{"compound": "(2×1) Si(100) with one chlorine atom chemisorbed on each atom of the surface dimers", "system": "etch step (*Si)2(*SiCl)Si• + HCl(g) → (*Si)2(*SiCl)SiCl + H(g) (the dangling bond taking Cl from HCl), supercell cross-section 1.18 nm²", "method": "r2SCAN+rVV10", "remark": "its k-points omit Γ, so the gap may be too wide", "theoretical gap of the thin slab with its surface states (before the step) [eV]": 1.12, "theoretical gap of the thin slab with its surface states (after the step, with any gaseous product gone) [eV]": 1.51}
{"compound": "α-cristobalite SiO2(101) with 4.9 single silanols per nm²", "system": "etch step (*O)2SnF2 + H2O(g) → (*O)SnF2(OH) + *OH (H2O breaking the Sn-O back bond; once the site has reacted with 1 HF; Sn in place of the reacting Si atom; the site also has a dative bond to *OH), 1.63 nm² cell", "method": "r2SCAN+rVV10", "remark": "the saddle covers only part of the step", "theoretical gap of the thin slab with its surface states (at the transition state) [eV]": 5.59}